a-InGaZnO4 model prepared by cooling at 270 K/ps, O atom (bonded to 2 In, 1 Ga and 1 Zn; 3.52 Å from the defect) at an O vacancy (charge 0; the missing O was bonded to 3 In and 1 Ga; nearest metals In at 1.5 Å, In at 2.1 Å, In at 2.4 Å, Ga at 2.8 Å and In at 3.7 Å) / DFT-r2SCAN (remark: such values missed their lab check; a learned potential made the glass) / C_Q(¹⁷O): 4.85 MHz / η_Q: 0.40